compound; symmetry; system; method; remark; result
orthorhombic Ba₂SrTi₃O₉; Cmm2; hole carriers; r²SCAN + spin-orbit coupling; -; "absolute Seebeck coefficient S(T = 900 K) at doping level N = 1e+18 cm⁻³ 776 μV K⁻¹; absolute Seebeck coefficient S(T = 900 K) at doping level N = 1e+19 cm⁻³ 578 μV K⁻¹; absolute Seebeck coefficient S(T = 900 K) at doping level N = 1e+20 cm⁻³ 381 μV K⁻¹; absolute Seebeck coefficient S(T = 900 K) at doping level N = 1e+21 cm⁻³ 194 μV K⁻¹"
trigonal MnFeGe; P-3m1; -; r2SCAN; -; "direction-averaged coefficient of linear thermal expansion (CLTE) at 300 K 19.1 10⁻⁶/K; α_L (full QHA, 300 K) 22.0 10⁻⁶/K; electronic contribution to the thermal expansion coefficient -0.1 10⁻⁶/K; mode-averaged Grüneisen parameter ⟨γ⟩ at T = 300 K 1.66; thermal pressure coefficient at 300 K 4.9 MPa/K; zero-point lattice expansion ΔV/V 0.72 % of volume"
Bi3InO7; C2221; holes; r²SCAN + spin-orbit coupling; The undoped crystal's own electrons and holes change the coefficient by 10 μV/K or more up to 10¹⁹ per cm³ at 300 K, up to 10²⁰ at 600 K and up to 10²¹ at 900 K, and the second set's often at heavier doping and lower temperature too. Those values, of which some even have their sign reversed, hang on the gap, and on giving electrons and holes the same relaxation time. r2SCAN usually makes a gap too narrow. HSE06 gives these bands a gap of 0.39 eV; "absolute Seebeck coefficient S(T = 900 K) at doping level N = 1e+18 cm⁻³ 1 μV K⁻¹; absolute Seebeck coefficient S(T = 900 K) at doping level N = 1e+19 cm⁻³ 3 μV K⁻¹; absolute Seebeck coefficient S(T = 900 K) at doping level N = 1e+20 cm⁻³ 28 μV K⁻¹; absolute Seebeck coefficient S(T = 900 K) at doping level N = 1e+21 cm⁻³ 148 μV K⁻¹"
monoclinic YBiSe₃; P2₁/m; hole carriers; r²SCAN + spin-orbit coupling; The undoped crystal's own electrons and holes change the coefficient by 10 μV/K or more up to 10¹⁸ per cm³ at 900 K, and the second set's often at heavier doping and lower temperature too. Those values hang on the gap, and on giving electrons and holes the same relaxation time. r2SCAN usually makes a gap too narrow. HSE06 gives these bands a gap of 1.04 eV; "absolute Seebeck coefficient S(T = 600 K) at doping level N = 1e+18 cm⁻³ 569 μV K⁻¹; absolute Seebeck coefficient S(T = 600 K) at doping level N = 1e+19 cm⁻³ 372 μV K⁻¹; absolute Seebeck coefficient S(T = 600 K) at doping level N = 1e+20 cm⁻³ 185 μV K⁻¹; absolute Seebeck coefficient S(T = 600 K) at doping level N = 1e+21 cm⁻³ 83 μV K⁻¹"
rhombohedral Ca₃ZnMnO₆; R-3c; at 600 K; r²SCAN+U; -; "cubic anharmonic force as a percentage of the harmonic force at classical thermal displacements 19; four-phonon percentage of the total scattering rate of heat-carrying phonons 17; coherence contribution to lattice thermal conductivity in percent 41"
Ti3Sn2O10; Cmm2; electrons; HSE06 + spin-orbit coupling; -; "absolute Seebeck coefficient S(T = 300 K) at doping level N = 1e+18 cm⁻³ -504 μV K⁻¹; absolute Seebeck coefficient S(T = 300 K) at doping level N = 1e+19 cm⁻³ -308 μV K⁻¹; absolute Seebeck coefficient S(T = 300 K) at doping level N = 1e+20 cm⁻³ -132 μV K⁻¹; absolute Seebeck coefficient S(T = 300 K) at doping level N = 1e+21 cm⁻³ -43 μV K⁻¹"
triclinic NiW₃(PO₄)₆; P1; -; r²SCAN+U and HSE06; signs depend on the cell's orientation; "piezoelectric charge constant (d31) 2.3 pC/N; piezoelectric charge constant (d32) 2.1 pC/N; piezoelectric charge constant (d33) -4.0 pC/N; piezoelectric charge constant (d34) -1.0 pC/N; piezoelectric charge constant (d35) 1.2 pC/N; piezoelectric charge constant (d36) -0.8 pC/N"
tetragonal AgZn₂AlS₄; I-42m; -; r2SCAN; -; "average phonon frequency of the Ag atoms 77 cm⁻¹; average phonon frequency of the Zn atoms 142 cm⁻¹; average phonon frequency of the Al atoms 334 cm⁻¹; average phonon frequency of the S atoms 270 cm⁻¹"